Simulation summary

Q: What does r2SCAN+rVV10 give for triclinic MgSO₃·5H₂O [P1, no. 1] (spin-restricted)?
A: The calculated min. direct gap is 5.49 eV.

Task: estimate the PBEsol+DMFT at 600 K result for orthorhombic lithium nickel oxide LiNi₂O₄ [Imma, no. 74] (double counting: following, kelvin: 600).
Answer: magnetic-ion share of the DOS at whichever edge of that gap has the smaller share 0.0 %

Task: estimate the r2SCAN+D4 result for hexagonal PI₃ (phosphorus(III) iodide) [P6₃, no. 173].
Answer: calculated band gap Eg 2.25 eV

Q: What does r2SCAN meta-GGA give for rhombohedral bismuth cadmium iron oxide Bi₂CdFeO₆ [R3, no. 146]?
A: The maximum on-site magnetic moment is 3.77 Bohr magnetons, the magnetic polarization J is 0.00 T and the energy change from FM to the most stable non-FM ordering is -6 meV per magnetic atom.